Calculated properties

B31 rhodium germanide, r2SCAN-relaxed structure, b < a < c | PBEsol + Boltzmann transport with a constant mean free path (remark: the same calculation in r2SCAN missed its lab check; so anisotropic that a polycrystal's value can lie far from the mean) | apparent carrier density from the size of the mean Hall coefficient at 295 K 2.55 ×10²² cm⁻³ | Hall mobility at 295 K per nm of mean free path 1.74 cm²/(V s)
NH2 on Se's site in free-standing monolayer 2H-WSe2 | HSE (remark: not checked against measurements) | formation energy when neutral (from N2 gas, H2 gas and solid Se) 1.45 eV
Cl adsorbed on Si(110):H, one H per top Si atom, 0.80 adsorbates per nm² | RPBE-D3//r2SCAN+rVV10 (remark: not checked against measurements; a bond of the surface opens) | adsorption energy (negative if bound) -1.72 eV | adsorption energy (against half a free Cl2 molecule) -0.43 eV
the reaction Ta(N(CH3)2)(NH3)* → Ta(N(CH3)2)(NH2)* + H* on N-terminated ε-TaN(10-11) | rev-vdW-DF2 (remark: this method missed its lab check) | activation barrier from the adsorbed reactant 0.73 eV
a-InGaO (In:Ga = 1:1), O atom (neighbours In at 2.04 Å (which has 3 O), In at 2.07 Å (5 O), In at 2.10 Å (6 O); 2.98 Å from the defect) at an O vacancy holding one H (charge 0; as H on metal; the missing O was bonded to 1 In and 2 Ga; nearest metals In at 1.6 Å, Ga at 2.0 Å, Ga at 2.7 Å, Ga at 3.5 Å and In at 3.7 Å) | LAK on r2SCAN geometries (remark: not checked against measurements; a learned potential made the glass; this form is never the stable one in HSE06) | isotropic ¹⁷O hyperfine coupling -40.1 MHz | principal ¹⁷O hyperfine value (smallest in size) -28.1 MHz | principal ¹⁷O hyperfine value (middle in size) -28.9 MHz | principal ¹⁷O hyperfine value (largest in size) -63.2 MHz
gas-phase reaction Co(CO)2(NO)(PH3) → Co(CO)2(NO) + PH3 | ωB97M(2)//PBE0-D3(BJ) (remark: this method missed its lab check; the functionals disagree widely; far from the other functionals) | bond dissociation enthalpy at 298 K 231.9 kJ/mol
chlorine substituting for oxygen in amorphous InGaZnO4 with a low density of 5.24 g/cm³, 4-fold O site, pre-defect distances 2.02/2.04 Å to Zn and 2.22/2.23 Å to In | DD-PBE0 (remark: a learned potential made the glass; not checked against measurements; one site in one model) | reaction energy of filling the O vacancy (negative if favourable) (from ½Cl2, charge 0 when empty and +1 when filled, Fermi level at the conduction band minimum) -2.23 eV | reaction energy of filling the O vacancy (negative if favourable) (from ½Cl2, charge +2 when empty and +1 when filled, Fermi level at the conduction band minimum) -3.49 eV
amorphous In-Ga-Zn oxide (In:Ga:Zn = 4:2:3), O atom (neighbours Zn at 1.91 Å (which has 4 O), In at 2.11 Å (5 O), In at 2.14 Å (6 O), Zn at 2.26 Å (5 O)), defect-free, quenched sample 5 | r²SCAN (remark: not checked against measurements; a learned potential made the glass) | initial-state O 1s binding-energy shift (relative to its element's mean in the defect-free film) -0.08 eV
electron-impact dissociative attachment of SiF2ClI gas forming SiF2Cl and I⁻ | r2SCAN-D4//ωB97X-D3(BJ) (remark: not checked against measurements) | thermochemical threshold energy at 0 K 0.19 eV
amorphous Al2O3 surface bearing 7.2 OH groups per nm², reaction O-H* + Mo(NMe2)4 → O-Mo(NMe2)3* + HNMe2 (Mo(NMe2)4 = tetrakis(dimethylamido)molybdenum) at a full inhibitor layer of acetylacetone (enol) (bound by Hacac + OH* → C5H7O2* + H2O; 3.6 per nm²), less one molecule per cell,, 1.11 nm² surface unit cell | r2SCAN+rVV10 (remark: one patch of a glass that a learned potential made; the slab has a lower form) | Bader charge of the reacting O atom at the transition state -1.41 e | Bader charge of the reacting H atom at the transition state 0.55 e | Bader charge of the reacting Mo atom at the transition state 2.02 e | Bader charge of the reacting N atom at the transition state -1.23 e
hydrogenated amorphous silicon carbon nitride (SiCN:H) with 39 at.% H (model composition Si36N22C28H54), reaction Si-H + NH3 → Si-NH2 + H2 of one molecule with one Si-H bond, a single 1.47 Å bond taken as typical, Si under attack has 1 Si–H and 3 Si–N bonds, leaving H is bonded to 1 Si | r2SCAN+rVV10 (remark: this method missed its lab check on reaction energies; the glass is a bond-switching model) | reaction energy (from the free gas and the empty glass, with the by-product removed to the gas, negative if favourable) -0.38 eV
amorphous phase of In-Ga-Zn-O with 2:2:1 cation stoichiometry, O atom (bonded to 1 In, 1 Ga and 1 Zn; 3.54 Å from the defect) at interstitial H (charge +1; as a hydroxyl; nearest metals Ga at 2.4 Å, Ga at 2.4 Å, In at 2.9 Å, In at 3.1 Å and Ga at 3.1 Å) | HSE06 on r2SCAN geometries (remark: such values missed their lab check; a learned potential made the glass) | quadrupole coupling C_Q of ¹⁷O 5.85 MHz
splitting of adsorbed PF2 into adsorbed PF and one fluorine adatom on the silicon-terminated (10-11) plane of hexagonal MoSi2 | harmonic transition-state theory on optB88-vdW//rev-vdW-DF2 (remark: the same calculation in rev-vdW-DF2 missed its lab check on barriers; the surface itself rearranges) | log10 of the forward rate constant in s⁻¹ (200 °C) 6.1 | log10 of the forward rate constant in s⁻¹ (300 °C) 7.2 | log10 of the forward rate constant in s⁻¹ (400 °C) 8.1 | log10 of the backward rate constant in s⁻¹ (300 °C, per site at unit coverages) 3.8
polar o-Hf0.5Zr0.5O2 with 6.25% of the cations replaced by La and 1.56% of the O sites left vacant as compensation, epitaxial constraint: polar phase (001), biaxial strain +2%, orientation of lowest energy for this phase, 1 SQS, Hf15Zr15La2O63 | r²SCAN (remark: not checked against measurements) | shortest edge of the pseudocubic cell 5.028 Å | middle edge of the pseudocubic cell 5.179 Å | longest edge of the pseudocubic cell 5.404 Å
amorphous In-Ga-Zn oxide (In:Ga:Zn = 3:1:1), Zn atom (bonded to 4 O; 3.82 Å from the defect) at an O vacancy holding one H (charge +1; as H on metal; the missing O was bonded to 3 In and 1 Ga; nearest metals Ga at 1.7 Å, In at 2.3 Å, In at 2.6 Å, In at 2.7 Å and In at 3.3 Å) | r²SCAN (remark: such values missed their lab check; a learned potential made the glass) | quadrupole coupling C_Q of ⁶⁷Zn -28.5 MHz | field-gradient asymmetry η 0.56
e + HfOCl2 → O + HfCl2+ + 2e (dissociative ionization, gas phase) | CCSD(T)//ωB97X-D3(BJ) (remark: not checked against measurements) | thermochemical threshold energy at 0 K 14.86 eV
the gas-phase dissociative ionization e⁻ + MoBr → Mo⁺ + Br + 2 e⁻ | r2SCAN-D4//ωB97X-D3(BJ) (remark: not checked against measurements; includes a large, rough spin-orbit shift) | thermochemical threshold energy at 0 K 10.69 eV
CaCu4In (F-43m), structure optimized with r2SCAN | r²SCAN | mean Fermi velocity 6.27 ×10⁵ m/s
gas-phase ion-pair formation e⁻ + SbHMe2 → SbMe2⁺ + H⁻ + e⁻ | PBE0-D3(BJ)//ωB97X-D3(BJ) (remark: not checked against measurements) | thermochemical threshold energy at 0 K 9.64 eV
OH-terminated α-cristobalite SiO2(101) with 4.9 single Si-OH groups per nm², band of the O-H stretch of weakly hydrogen-bonded OH bonded to Si (the lower in wavenumber of 2 such; one mode per cell) at the reacting site after the step O-H* + HfBr4 → O-HfBr3* + HBr, 1.6 nm² supercell | GGA-PBEsol (remark: not checked against measurements; the product may have lower forms) | infrared intensity (per cell, field normal to the surface) 140 km/mol
CH3C(O)CHCHCHC* + O* → CH3C(O)CHCCHC* + OH* on Ru(0001) | harmonic transition-state theory on rev-vdW-DF2 (remark: this method missed its lab check on barriers) | log10 of the forward rate constant in s⁻¹ (200 °C, per site at unit coverages) -1.9 | log10 of the forward rate constant in s⁻¹ (300 °C, per site at unit coverages) 0.8 | log10 of the forward rate constant in s⁻¹ (400 °C, per site at unit coverages) 2.7 | log10 of the backward rate constant in s⁻¹ (300 °C, per site at unit coverages) 3.8
gaseous InMe3(CO), name: carbonyltrimethylindium | binary-encounter-Bethe (BEB) theory on Hartree-Fock orbitals with an ωB97M-V threshold (remark: not checked against measurements) | total electron-impact ionization cross section at 70 eV 16.1 Å² | total electron-impact ionization cross section at 100 eV 15.7 Å² | total electron-impact ionization cross section at 200 eV 12.7 Å² | total electron-impact ionization cross section at 500 eV 7.67 Å² | total electron-impact ionization cross section at 1000 eV 4.71 Å²
tetragonal SrTiO3 (I4/mcm), vacancy of O next to a vacancy of Ti, charge -1, spin 1/2, on the O site with 4 Sr and 2 Ti at a mean 2.49 Å, about C1 symmetry, nucleus: O with 2 Ti at 1.89 to 2.05 Å and 2 Sr at 2.73 Å, 5.04 Å from the atom with the most spin | PBEsol on HSE06 geometries (remark: this charge is never the stable one; some of the distortion may be the host's own) | isotropic ¹⁷O hyperfine coupling a -3.56 MHz | axial ¹⁷O hyperfine coupling b (A∥ = a + 2b) -6.52 MHz | quadrupole coupling eQVzz/h of ¹⁷O -0.85 MHz | net spin on the atom (in its Voronoi cell) 0.042 electrons
the gas-phase dissociative ionization e⁻ + Ti(OtBu)2 → Ti(OtBu) + OtBu⁺ (rearranged) + 2 e⁻ | r2SCAN-D4//ωB97X-D3(BJ) (remark: not checked against measurements; a ground state's spin is unsure) | thermochemical threshold energy at 0 K 11.14 eV